Simulation summary

* tetragonal MgZnCl₄ in P-4m2, +2% strain along [110], no Poisson relaxation: DFT (LDA) (remark: doubtful) hole mass (harmonic mean over directions) 1.783 m_e
* cubic perovskite barium titanium oxide, uniaxial [001] strain of -2%: revPBE (remark: doubtful) hole mass (harmonic mean over directions) 1.114 m_e